We ran RPBE//rev-vdW-DF2 on the bond scission of adsorbed AlHCl₂ that gives AlHCl* and Cl* on nickel (111) (remark: DFT didn't follow the whole path) and found that its reaction barrier measured from the adsorbed reactant is 0.05 eV and its energy of the activated complex relative to the reactant in the gas phase is -0.61 eV. When an O atom (bonded to 2 Ga and 1 Zn at 1.80 to 1.91 Å) in low-density amorphous InGaZnO₄ (5.24 g/cm³) (quenched sample no. 2, free of defects) is calculated with r2SCAN with semicore states (remark: such values missed their lab check; a learned potential made the glass), the ¹⁷O quadrupolar coupling constant C_Q is 5.47 MHz. When the gas-phase dissociative electron attachment e⁻ + RuCpMe(CO)2 → RuCpMe(CO)⁻ + CO is calculated with B2GP-PLYP-D3(BJ)//ωB97X-D3(BJ) (remark: not checked against measurements), the thermochemical threshold at 0 K is 0.94 eV. When the bond scission of adsorbed CH₃CH(CH₂)OH that gives CH₂CH(CH₂)OH* and H* on iridium (111) is calculated with optB88-vdW//rev-vdW-DF2 (remark: not checked against measurements), the reaction energy with each species adsorbed separately is -0.26 eV. When the etch step (*Si)2Si(OH)2 + H2O(g) + H2O(g) → (*Si)Si(OH)3 + *SiH + H2O(g) (H2O breaking the Si-Si back bond, with a second H2O as the proton's relay; once the site has reacted with 1 H2O) on (111) surface of silicon with one H atop every top-layer Si atom (1.15 nm² supercell) is calculated with rev-vdW-DF2//r2SCAN+rVV10 (remark: not checked against measurements), the pre-reaction coadsorption energy of both molecules, negative when bound is -0.95 eV. We ran r2SCAN ΔSCF on an O atom (of a hydroxyl; neighbours Zn at 2.06 Å (which has 4 O), Zn at 2.21 Å (4 O), Zn at 2.30 Å (5 O); H at 0.973 Å; 0.97 Å from the defect) at interstitial H (charge +1; as a hydroxyl; nearest metals Zn at 2.5 Å, Zn at 2.5 Å, Zn at 2.7 Å, Zn at 2.9 Å and Zn at 3.2 Å) in a-GaZnO (Ga:Zn = 1:2) (remark: a learned potential made the glass; includes a lasting rearrangement of the glass; without the cell's charged background, about 0.2 eV higher per unit of positive charge) and found that its O 1s core-level shift (CLS) from the mean O binding energy in the pristine film is 1.02 eV. When a B atom (in B2H5; bonded to 4 H and B) of the adsorbed product of the step O-H* + B2H6 → O-B2H5* + H2 on α-cristobalite SiO₂(101) surface with 4.9 single silanol groups per nm² (areal coverage of 0.61 per square nanometer) is calculated with r2SCAN ΔSCF on r2SCAN+rVV10 geometries (remark: not checked against measurements; the product may have lower forms), the B 1s binding energy shift relative to B bonded to 4 H and B in gas-phase B₂H₆ is -1.25 eV, the initial-state contribution to the B 1s core-level shift relative to B bonded to 4 H and B in gas-phase B₂H₆ is -0.19 eV and the core-hole screening contribution to the B 1s binding energy shift with respect to B bound to 4 H and another B in gaseous B₂H₆ is -1.06 eV. We ran LAK on r2SCAN geometries on a Ga atom (bonded to 4 O; 3.20 Å from the defect) at interstitial H (charge +1; as a hydroxyl; nearest metals In at 2.7 Å, Ga at 2.9 Å, In at 2.9 Å, Ga at 3.2 Å and Ga at 3.3 Å) in amorphous In-Ga-Zn oxide (In:Ga:Zn = 1:2:1) (remark: such values missed their lab check; a learned potential made the glass; includes a lasting rearrangement of the glass) and found that its nuclear quadrupole coupling constant C_Q of ⁷¹Ga is 15.2 MHz. When B-substituted CoAl(110) (one Al replaced in the terminating Al/Co plane) is calculated with r2SCAN+rVV10 on rescaled rev-vdW-DF2 geometries (remark: the same calculation in rev-vdW-DF2 missed its lab check on pure metals; the slab may have a lower magnetic state), the formation energy of substitutional B at the Al site relative to BH₃(g) − 3/2 H₂(g) and Al(s) is 0.76 eV and the E_seg (vs. equivalent site 4.1 Å deep, negative when this site is preferred) is -0.32 eV. We ran LC-ωPBE-D3(BJ)/SMD//B3LYP-D4 on the aqueous cleavage of the Si-O bond of SiH-O at a corner of the cage Si4O6, whose other corners bear H (a cluster model of hydrogen silsesquioxane) by water (in neat water with 3 additional explicit waters, associative route) (remark: this method missed its lab check; no saddle was found, so a constrained structure stands in for it) and found that its ΔG of TS1 for Si-O bond formation at 25 °C with respect to the separate reactants is 29.2 kJ/mol. When the reactant complex of the gas-phase oxygen transfer RhCl(CO) + N2O → RhOCl(CO) + N2 (multiplicity = 3) is calculated with PBE0-D3(BJ)//ωB97X-D3(BJ) (remark: not checked against measurements), the enthalpy at 298 K with respect to the infinitely separated reactants is -23.2 kJ/mol. When interstitial B (Bᵢ) diffusion in cubic cobalt [Fm3̄m, cubic] (ferromagnetically ordered) is calculated with PBEsol + harmonic transition-state theory on rescaled RPBE geometries and vibrations (remark: the same calculation in RPBE missed its lab check on diffusivities), the log10 diffusivity (m²/s, T = 100 °C) is -26.8, the log10 diffusivity (m²/s, T = 400 °C) is -17.4, the log10 diffusivity (m²/s, T = 800 °C) is -13.0, the diffusion activation energy Q (from the slope of the Arrhenius plot at 400 °C) is 1.57 eV and the log₁₀[D₀/(m² s⁻¹)] at 400 °C is -5.7. When ScCl₃(C₂H₄) → ScCl₃ + C₂H₄ (gas phase) is calculated with PBE0-D3(BJ)//ωB97X-D3(BJ) (remark: not checked against measurements), the bond dissociation energy at 0 K is 0.83 eV. We ran ωB97M-V//ωB97X-D3(BJ) on the gas-phase dissociative ionization e⁻ + NHiPr → MeCH=NH + CH3⁺ + 2 e⁻ (parent molecule: isopropylaminyl radical) (remark: not checked against measurements) and found that its thermochemical threshold at 0 K is 10.44 eV. We ran r2SCAN ΔSCF on HSE06 geometries on an O atom (bonded to 1 Zn at 1.95 Å and 2 In at 2.01 to 2.08 Å; 5.7 Å into the amorphous InGaZnO4 from the interface) in a stack of amorphous InGaZnO₄ with an amorphous SiO₂ overlayer (remark: atoms' shifts narrowly missed their lab check; one small model of the interface) and found that its E_B − ⟨E_B⟩ for O 1s (average taken inside the amorphous InGaZnO₄) is -0.33 eV. When Ta on Cu's site at the 1/2⟨110⟩ edge dislocation in Cu [Fm-3m] (Burgers vector 1/2⟨110⟩, line along ⟨112⟩, glide plane (111), one defect per 8.7 Å of line) is calculated with PBEsol (remark: the same calculation in r2SCAN missed its lab check), the segregation energy to the dislocation, sign chosen so that positive means attraction is 0.32 eV.